Computed values

r2SCAN run on lanthanum aluminium oxide (P2₁/c, no. 14) finished: shortest Al–O distance = 1.74 Å, shortest La–O distance = 2.34 Å
r²SCAN+rVV10 run on CsAuTe (Pmma) finished: shortest Au–Te distance = 2.62 Å, shortest Cs–Au distance = 3.71 Å
r2SCAN run on TaV₄B₆ (Cmmm, no. 65) finished: nearest-neighbour B–B distance = 1.78 Å, shortest V–B distance = 2.23 Å, shortest Ta–B distance = 2.35 Å
r2SCAN run on Sc2ZnAl (Fm-3m) finished: shortest Sc–Al distance = 2.91 Å, shortest Sc–Zn distance = 2.91 Å
r2SCAN run on Ca₃Pd₄Sn₄ (I4̄3m, no. 217) finished: shortest Pd–Sn distance = 2.52 Å, shortest Ca–Sn distance = 3.32 Å
r2SCAN run on YMgGa₄ (P6̄m2, no. 187) finished: nearest-neighbour Ga–Ga distance = 2.59 Å, shortest Mg–Ga distance = 2.89 Å, shortest Y–Ga distance = 3.04 Å
r²SCAN+rVV10 run on Ra₄TeSe₃ (Pmmm, no. 47) finished: shortest Ra–Se distance = 3.37 Å, shortest Ra–Te distance = 3.46 Å
r2SCAN run on Ti₂CrMn₅B₂ (P4/mbm, no. 127) finished: shortest Mn–B distance = 2.12 Å, shortest Cr–Mn distance = 2.46 Å, shortest Ti–Mn distance = 2.55 Å